NbN(100) (Fm-3m) grown on K2Te(111) (Fm-3m) by r²SCAN+rVV10 (remark: this method failed a lab check: work of separation) -> work of separation (WoS) 0.359 J/m²